Calculated properties

[r2SCAN+rVV10] C18H30CdN4O6S2 (space group P-1): calculated least direct gap = 2.93 eV
[HSE06 hybrid DFT] triclinic C8H10N4O2 (space group P-1, #2): calculated least direct gap = 2.55 eV, calculated band gap with spin-orbit coupling = 2.53 eV
[r2SCAN+rVV10] TlPaCl5 (space group C2/c): calculated least direct gap = 1.13 eV, calculated band gap with spin-orbit coupling = 0.89 eV
[HSE06 hybrid DFT] monoclinic Ba5SrSb4 (space group C2/m, #12): calculated least direct gap = 0.58 eV, calculated band gap with spin-orbit coupling = 0.24 eV, calculated least direct gap with spin-orbit coupling = 0.55 eV